C-type Sc2O3, K-for-Sc substitution, site 8a, first coordination shell 6 × O, average site–O distance 2.12 Å
functional: hybrid DFT (HSE06)
K–O nearest-neighbour bond length for charge -1: 2.45 Å
off-centre displacement of the K atom at charge -1: 0.07 Å
K–O nearest-neighbour bond length for charge -2: 2.46 Å
off-centre displacement of the K atom at charge -2: 0.01 Å

alpha-Ga2O3, K-for-Ga substitution
functional: DD-RSH-CAM
remark: this charge state isn't settled
K–O nearest-neighbour bond length for charge +4: 2.28 Å
off-centre displacement of the K atom at charge +4: 1.17 Å
K–O nearest-neighbour bond length for charge +3: 2.34 Å
off-centre displacement of the K atom at charge +3: 1.00 Å

YAG (Y3Al5O12) in Ia-3d, interstitial K
functional: DD-RSH-CAM
K–O nearest-neighbour bond length for charge +1: 2.19 Å
K–O nearest-neighbour bond length for charge 0: 2.18 Å

HfSiO4 in No. 141, K-for-Si substitution
functional: DFT (r2SCAN)
K–O nearest-neighbour bond length for charge -3: 2.20 Å
off-centre displacement of the K atom at charge -3: 0.94 Å